Calculated properties

We ran TASK on r²SCAN geometries on InAs (space group F-43m) doped with Y to 1.1×10²¹ cm⁻³ (6.25% substitution of In) (non-SOC calculation, ordered array of charge-neutral dopants, undoped r2SCAN+rVV10 cell parameters) (remark: not checked against measurements) and found that its band velocity relative to the undoped band's (corrected for the array's band folding, conduction band, at the level that one electron per dopant would reach) is 1.02, its spectral weight kept by the unfolded band (conduction band, at the level that one electron per dopant would reach) is 87 %, its share of the band on Y (conduction band, at the level that one electron per dopant would reach) is 3.3 % and its share of the band on the replaced atom before doping (conduction band, at the level that one electron per dopant would reach) is 3.2 %. When an O atom (in C5H7O2; bonded to C, and to Hf of the surface) of reacted acetylacetone (enol) (split into C5H7O2 (on Hf) and H (on O)) on hydroxyl-covered monoclinic HfO₂(001) with a bridging OH density of 7.6 × 10¹⁴ cm⁻² (θ = 0.95 nm⁻²) is calculated with r²SCAN on r²SCAN+rVV10 geometries (remark: other products may be lower), the Bader charge of O (ground state) is -1.26 e, the Bader charge of O (with the core hole, counting its charge) is -0.74 e and the adsorbate's gain of Bader electrons with the core hole (which overstates the charge transfer) is 0.17.